Calculated properties

## La8Ge3AsTe4 (R-3m), neutral Te vacancy (site 1 of 2), 32-atom cell
r²SCAN results
electronic DOS in a window of about ±0.4 eV centered on the Fermi energy: 0.363 states/eV per atom